First-principles data

compound	symmetry	method	net spin moment [μB per atom]
H₄Ni₂Pd₂Sc	#12	r²SCAN	0.00